compound; symmetry; case; theory; remark; result
LaCoSi2; Cmcm; -; PBEsol; without LO-TO splitting; top zone-centre optical mode 395 cm-1
ilmenite-type ZnGeO3; R-3; -; r²SCAN; -; atomic volume 9.9 Å^3/atom
CuAgN2C2O2; C2/m; -; SCAN+rVV10; doubtful: the cell and its end members may not have kept one structure; AgNCO–CuNCO mixing energy (Cmcm endmembers as reference) -6.414 meV per atom
ordered InP0.6As0.4; I-4m2; -; PET-OMAD-S (machine-learned potential); -; atomic volume 26.5 Å^3/atom
CsRb2At3; P-3m1; -; PBEsol; -; formation energy per atom -1.47 eV atom⁻¹
ordered Ga0.5Al0.5N; C2/m; -; HSE06; -; computed E_gap 3.56 eV
Zn8SeTe7; P3m1; -2% biaxial strain in the (10-10) plane; Stillinger-Weber (force field); without LO-TO splitting; top zone-centre optical mode 308 cm-1
TiHfCN; I-4m2; -; PBEsol; -; intrinsic resistivity at 300 K 18.3 μΩ·cm